DFT results

formula & symmetry & case & theory & result \\
\hline
C4H5BrClN3 & P-1, no. 2 & pressurized to 0.5 GPa & HISS & calculated electronic band gap 3.8 eV \\
Ti4Pt7Ge6 & Im-3m, no. 229 & pressurized to 2.5 GPa & GGA-PBEsol & DOS within ~0.4 eV of EF 0.875 states/eV per atom; spin polarisation in the vicinity of the Fermi level 23.07 %; maximum spin magnetic moment on a single atom 0.580 Bohr magnetons \\
MgGeO2 & I4mm, no. 107 & - & rev-vdW-DF2 & ΔHf -1.9 eV atom⁻¹ \\
Zr12Cu3Ni & I4/mmm, no. 139 & - & MACE-MPA-0 (machine-learned potential) & ΔHf -0.1 eV atom⁻¹ \\